Calculated properties

1. A15 Ta3Au in Pm-3n, +0.75% biaxial strain in the (001) plane: DFT-LDA density of states within about 0.2 eV of the Fermi level 1.362 states/eV per atom, energy relative to the unstrained cell 3.070 meV/atom, mean in-plane stress, positive in tension 3.754 GPa
2. AlLa$_2$RuS$_6$ in P4/mmm, No. 123: DFT-LDA density of states within about 0.2 eV of the Fermi level 0.486 states/eV per atom, spin polarisation near the Fermi level -12.32 %
3. ordered Mo$_{0.5}$W$_{0.5}$S$_3$ in P4mm, No. 99: DFT-LDA density of states within about 0.2 eV of the Fermi level 0.275 states/eV per atom
4. ErV in P-6m2, No. 187: DFT (PBEsol) density of states within about 0.2 eV of the Fermi level 3.500 states/eV per atom, mean Fermi velocity 0.944 10⁵ m/s, spin polarisation near the Fermi level -60.31 %, largest spin moment on one atom 2.442 μB
5. AgCu$_4$Ni in R-3m, No. 166: DFT (PBEsol) density of states within about 0.2 eV of the Fermi level 0.466 states/eV per atom
6. Na$_4$PtRuSb$_4$ in C2/m, No. 12, +1.5% uniaxial strain along [010]: BLYP density of states within about 0.2 eV of the Fermi level 0.462 states/eV per atom
7. AgAl in P2$_1$3, No. 198: DFT (PBEsol) density of states within about 0.2 eV of the Fermi level 0.247 states/eV per atom
8. MoN$_5$Ti$_4$ in P-6m2, No. 187, on the lattice of W4MoN5: revPBE density of states within about 0.2 eV of the Fermi level 0.835 states/eV per atom
9. CuPt in P3m1, No. 156, +2.25% biaxial strain in the (0001) plane: DFT-LDA density of states within about 0.2 eV of the Fermi level 0.602 states/eV per atom, energy relative to the unstrained cell 16.93 meV/atom, mean in-plane stress, positive in tension 8.667 GPa
10. IrRu in Pm-3m, No. 221: optB88-vdW density of states within about 0.2 eV of the Fermi level 1.971 states/eV per atom, mean Fermi velocity 3.140 10⁵ m/s, spin polarisation near the Fermi level 6.30 %, largest spin moment on one atom 0.453 μB
11. AlGa$_2$O$_6$Sc in P4/mmm, No. 123, at 6 GPa: DFT (PBEsol) density of states within about 0.2 eV of the Fermi level 0.575 states/eV per atom
12. MoO$_5$Sn in Amm2, No. 38, at 5 GPa: DFT (PBEsol) (remark: doubtful) density of states within about 0.2 eV of the Fermi level 0.129 states/eV per atom
13. Al$_3$TaTi$_2$ in Pmmm, No. 47, +3% biaxial strain in the (100) plane: revTPSS density of states within about 0.2 eV of the Fermi level 0.679 states/eV per atom
14. TiS2 in P-3m1: PBE+D3(BJ) density of states within about 0.2 eV of the Fermi level 0.178 states/eV per atom, mean Fermi velocity 3.349 10⁵ m/s
15. B1 scandium monosulphide: DFT (r2SCAN) density of states within about 0.2 eV of the Fermi level 0.519 states/eV per atom, mean Fermi velocity 7.458 10⁵ m/s
16. BiRuO3 in R3c, -1.5% biaxial strain in the (0001) plane: DFT (r2SCAN) density of states within about 0.2 eV of the Fermi level 0.644 states/eV per atom, energy relative to the unstrained cell 4.784 meV/atom, mean in-plane stress, positive in tension -3.874 GPa